DFT results

Within r2SCAN+rVV10, the reaction Si-O + H2 → Si-H + H-O of one molecule with one Si-O bond in organosilica glass (SiCOH) with Si:CH3 = 3:2 (model composition Si27C18O45H54) (in the pre-reaction complex at one 1.64 Å bond selected for its low-energy transition state, attacked Si coordinated to 3 O and 1 C, leaving O to 2 Si at 127° to that bond) (remark: the glass is a bond-switching model) is found to have a d(Si–O) between the attacked and leaving atoms of 1.64 Å, a distance of the molecule's attacking hydrogen atom from the attacked silicon atom of 3.32 Å, an attacking hydrogen–transferred hydrogen separation of 0.74 Å and a leaving O–transferred H separation of 2.52 Å. The reaction Si-O + HCl → Si-Cl + H-O of one molecule with one Si-O bond in amorphous SiO2 (at one 1.61 Å bond picked as typical, with the attacked Si bonded to 4 O, and the leaving O to 2 Si at an angle of 158° to the bond, in the product) was studied in r2SCAN+rVV10 (remark: a learned potential made the glass), where its d(Si–O) between the attacked and leaving atoms equals 3.27 Å, its Si···Cl separation of the attacked centre and the guest molecule's Cl equals 2.04 Å, its distance between the attacking molecule's chlorine and the transferring hydrogen equals 2.36 Å and its leaving O–transferred H separation equals 0.96 Å.